Computed values

Compound & Symmetry & System & measured & Theory & Result \\
\hline
Ag7In3 & P3m1 & Sn substituting for In (site 3 of 3), 11.1% Sn & - & PBE+D3(BJ) & a-axis lattice constant 3.008 Å; lattice parameter c 24.56 Å; mean dopant-site bond length (CN = 9) 3.005 Å; atomic volume change ΔΩ/Ω0 0.527 % \\
HfSiC₂ & R3m & In dopant on a Si site (In_{Si}), with 14.3% indium & - & GGA-PBE & a-axis lattice constant 3.359 Å; lattice parameter c 16.78 Å; mean dopant-site bond length (CN = 4) 2.317 Å; atomic volume change ΔΩ/Ω0 2.884 % \\
ordered NiGe₀.₅Si₀.₅ & Pmc2₁ & - & - & GGA-PBE & a-axis lattice constant 3.452 Å; unit cell dimension b 5.729 Å; lattice parameter c 5.250 Å; theoretical density 6.977 g/cc; average nearest-neighbor distance ⟨dNN⟩ 2.317 Å; shortest interatomic distance d_min 2.289 Å \\
Co₃PtGeSi₃ & R3 & - & - & GGA-PBE & a-axis lattice constant 6.463 Å; lattice parameter c 8.094 Å \\
Nb₂W₃ & Fmmm & - & - & r²SCAN & a-axis lattice constant 3.209 Å; unit cell dimension b 4.530 Å; lattice parameter c 22.83 Å \\
TiRuO4 & Cmmm & - & - & GGA-PBEsol & a-axis lattice constant 6.442 Å; unit cell dimension b 6.467 Å; lattice parameter c 3.007 Å; theoretical density 5.646 g/cc; average nearest-neighbor distance ⟨dNN⟩ 1.953 Å; shortest interatomic distance d_min 1.952 Å \\
strontium & Im3̄m & substitutional Cs dopant (Cs_{Sr}), with 3.12% cesium & - & GGA-PBEsol & a-axis lattice constant 4.693 Å; mean dopant-site bond length (CN = 8) 4.129 Å; atomic volume change ΔΩ/Ω0 1.066 % \\
silicon carbide & Pm & O dopant on a C site (O_{C}) (site 2 of 6), 1-in-12 replacement & - & r²SCAN & a-axis lattice constant 5.605 Å; unit cell dimension b 3.142 Å; lattice parameter c 7.727 Å; mean dopant-site bond length (CN = 4) 2.218 Å; atomic volume change ΔΩ/Ω0 4.080 % \\
FePt2Ni4 & R-3m & - & - & GGA-PBE & a-axis lattice constant 2.653 Å; lattice parameter c 43.94 Å; theoretical density 12.66 g/cc; average nearest-neighbor distance ⟨dNN⟩ 2.550 Å; shortest interatomic distance d_min 2.472 Å \\
YLuAsBi & R3m & S dopant on a Bi site (S_{Bi}), with 25% sulfur & - & GGA-PBE & a-axis lattice constant 4.179 Å; lattice parameter c 20.68 Å; mean dopant-site bond length (CN = 6) 2.987 Å; atomic volume change ΔΩ/Ω0 -4.174 % \\
silver orthovanadate & P1̄ & N dopant on an O site (N_{O}) (3-fold site), 1-in-16 replacement & - & r²SCAN & a-axis lattice constant 4.998 Å; unit cell dimension b 5.608 Å; lattice parameter c 9.433 Å; average distance from the impurity site to its closest neighbour 1.763 Å; atomic volume change ΔΩ/Ω0 -0.802 % \\
MoPtTe₄ & P6̄m2 & - & - & rVV10 & a-axis lattice constant 3.717 Å; lattice parameter c 13.52 Å \\
BaAlBO₃F₂ & P6̄2c & La dopant on a Ba site (La_{Ba}), 1-in-6 replacement & - & GGA-PBEsol & a-axis lattice constant 4.867 Å; lattice parameter c 9.298 Å; mean dopant-site bond length (CN = 12) 2.807 Å; atomic volume change ΔΩ/Ω0 -0.853 % \\
ordered Sc₀.₆₂₅Al₀.₃₇₅N & C2/m & - & - & r²SCAN & a-axis lattice constant 10.63 Å; unit cell dimension b 6.167 Å; lattice parameter c 5.331 Å \\
AuCu3-type LuPd₃ & - & Ti dopant on a Lu site (Ti_{Lu}), with 25% titanium & - & GGA-PBEsol & a-axis lattice constant 3.980 Å; mean dopant-site bond length (CN = 12) 2.763 Å; atomic volume change ΔΩ/Ω0 -2.839 % \\
lanthanum copper oxysulfide & P4/nmm & - & a = 3.999, c = 8.53 Å (X-ray diffraction), density = 6.14 g/cm³ (measured density) & GGA-PBE & a-axis lattice constant 3.998 Å; lattice parameter c 8.548 Å; theoretical density 6.090 g/cc; average nearest-neighbor distance ⟨dNN⟩ 2.395 Å; shortest interatomic distance d_min 2.368 Å \\
CuInO2 & P63/mmc & N substituting for O, 25% N & - & DFT-LDA & a-axis lattice constant 3.262 Å; lattice parameter c 11.47 Å; average distance from the impurity site to its closest neighbour 1.741 Å; atomic volume change ΔΩ/Ω0 0.574 % \\
LiInO2 & I41/amd & Zn substituting for Li, 25% Zn & - & GGA-PBE & a-axis lattice constant 4.472 Å; lattice parameter c 9.366 Å; mean dopant-site bond length (CN = 4) 2.177 Å; atomic volume change ΔΩ/Ω0 2.799 % \\
palladium diantimonide & C2/c & - & PdSb2 (pyrite, Pa-3): density = 8.625 g/cm³ (298 K) & GGA-PBEsol & a-axis lattice constant 7.260 Å; unit cell dimension b 6.769 Å; lattice parameter c 6.772 Å; theoretical density 7.883 g/cc; average nearest-neighbor distance ⟨dNN⟩ 2.592 Å; conventional unit-cell parameter β 117.6 deg \\
Sc₂PCl₃ & P4/mmm & Hf dopant on a Sc site (Hf_{Sc}), 1-in-8 replacement & - & GGA-PBEsol & a-axis lattice constant 5.142 Å; lattice parameter c 4.957 Å; mean dopant-site bond length (CN = 6) 2.513 Å; atomic volume change ΔΩ/Ω0 -0.152 % \\
MnFe₂Pd₃Ni₆ & Pm & - & - & GGA-PBEsol & a-axis lattice constant 5.139 Å; unit cell dimension b 3.619 Å; lattice parameter c 8.092 Å \\
Ta2WTiSi4 & Pmm2 & Nb substituting for Ta (next to 6 Si, 2 Ta and 4 W), 1 in 8 & - & GGA-PBE & a-axis lattice constant 3.009 Å; unit cell dimension b 7.992 Å; lattice parameter c 5.166 Å; mean dopant-site bond length (CN = 12) 2.813 Å; atomic volume change ΔΩ/Ω0 0.122 % \\
CsCl-type ruthenium monosilicide & - & - & a = 2.9 Å (α, CsCl type), density = 8.5 g/cm³ (β, B2) & GGA-PBE & a-axis lattice constant 2.936 Å; theoretical density 8.478 g/cc; average nearest-neighbor distance ⟨dNN⟩ 2.542 Å; shortest interatomic distance d_min 2.542 Å \\
HfZr3CN3 & I4mm & O substituting for N (next to 1 Hf and 5 Zr), 16.7% O & - & GGA-PBEsol & a-axis lattice constant 4.564 Å; lattice parameter c 9.175 Å; mean dopant-site bond length (CN = 6) 2.352 Å; atomic volume change ΔΩ/Ω0 0.160 % \\